We ran r²SCAN on Rh₃ScB (#25) and found that its enthalpy of formation is -0.76 eV/atom.
We ran r2SCAN+rVV10 on FeNaAs (#129) and found that its density ρ is 4.58 g/cc, its energy above the convex hull of competing phases is -57 meV per atom and its energy of cohesion is 3.43 eV/atom.
When CoCuKSe₂ (#66) is calculated with GGA-PBE, the atomic volume is 21.7 Å³ per atom.
When Er₂CaO₄ (#62) is calculated with HSE (remark: 4f levels left out), the computed band gap is 5.39 eV.
When H₁₂O₂₀K₃LiS₄ (#1) is calculated with r2SCAN+rVV10, the enthalpy of formation is -1.48 eV/atom.
We ran r²SCAN on IrMnSrO₆ (#149) and found that its maximum atomic magnetic moment μ_max is 2.41 μB and its spontaneous magnetization is 0.00 T.
When Cu2Hg2Se2IBr (P21) is calculated with HSE06+D3, the computed band gap is 1.75 eV.
We ran r²SCAN on Lu₃Li₃C₂Cl₄ (#164) and found that its modulus of rigidity (G) is 43.3 GPa and its Young's modulus of elasticity is 105 GPa.
We ran rev-vdW-DF2 on BiAgCs₂Br₆ double perovskite and found that its atomic volume is 36.0 Å³ per atom.
When Cu₂MgCa₆ (#71) is calculated with r²SCAN, the atomic volume is 31.2 Å³ per atom.
We ran GGA-PBEsol on cubic ZrBaO₃ and found that its density ρ is 6.28 g/cc. In the lab, ZrBaO3 (Pm-3m) shows a density of 6.24 g/cm³ (cubic perovskite).
We ran r2SCAN+rVV10 on VAgP₂S₆ (#13) and found that its total magnetic moment per atom is 0.00 Bohr magnetons per atom.